[DD-RSH-CAM with spin-orbit coupling] LiAl2TaW2N6 (C2221): theoretical energy gap = 1.31 eV
[r2SCAN meta-GGA] RbKBa5Nb8O26 (Imm2): theoretical energy gap = 2.07 eV
[HSE06 hybrid DFT] In2SeS (P3m1): theoretical energy gap = 0.94 eV
[HSE06 hybrid DFT] Sr10O4(AsO3)3(AsO4) (P1): theoretical energy gap = 4.57 eV
[HSE06 hybrid DFT] Hf6SnO13 (P-1): theoretical energy gap = 3.23 eV
[r2SCAN+D4] La12H(NH)(NH2)3As10 (P1): theoretical energy gap = 0.27 eV
[HSE06+D3] TlW2SbSe6 (Pc): theoretical energy gap = 1.04 eV
[r2SCAN+rVV10] CsPt2Zn2 (I4/mmm): theoretical energy gap = 0.00 eV
[r2SCAN meta-GGA] Cu7Zr16N16Se12 (R3m): theoretical energy gap = 0.00 eV
[DD-r2SCANH with spin-orbit coupling] LaAlGe3O9 (R-3): theoretical energy gap = 5.11 eV
[r2SCAN meta-GGA] Co3Ni2Ga4Ge2 (Immm): theoretical energy gap = 0.00 eV
[r2SCAN meta-GGA] Pd4Be3Si (Fd-3m): theoretical energy gap = 0.00 eV